DFT results

## YSb3S6 (P21/m), holes
r²SCAN+SOC results
remark: The undoped crystal's own electrons and holes change the coefficient by 10 μV/K or more up to 10¹⁸ per cm³ at 900 K, and the second set's often at heavier doping and lower temperature too. Those values hang on the gap, and on giving electrons and holes the same relaxation time. r2SCAN usually makes a gap too narrow. HSE06 gives these bands a gap of 1.49 eV
Seebeck coefficient at 600 K and a carrier concentration of 1e+18 cm⁻³: 608 μV/K
Seebeck coefficient at 600 K and a carrier concentration of 1e+19 cm⁻³: 410 μV/K
Seebeck coefficient at 600 K and a carrier concentration of 1e+20 cm⁻³: 213 μV/K
Seebeck coefficient at 600 K and a carrier concentration of 1e+21 cm⁻³: 37 μV/K

## AlFO₄Se (C2/c), evaluated at temperature T = 300 K
DFT-r2SCAN results
a-axis lattice thermal conductivity of a single 100 nm grain: 4.8 W/m·K
lattice thermal conductivity κL of an individual 100 nm crystallite along the b axis: 4.8 W/m·K
intragrain lattice thermal conductivity along c for a grain size of 100 nm: 5.0 W/m·K

## Ag₂S₂Se₂SiSr (C2)
DFT-r2SCAN results
remark: signs depend on the cell's orientation
r43: -2.72 pm/V
r32: -2.45 pm/V
r12: 2.04 pm/V
r61: 2.03 pm/V
r41: 0.80 pm/V
r63: -0.76 pm/V

## CaSn(PO4)2 (C2/m)
DFT-HSE06 results
ε∞: 2.75
RI: 1.66
optical birefringence: 0.029
below-gap reflectance: 0.061
optical polarizability: 13.3 Å³ per formula unit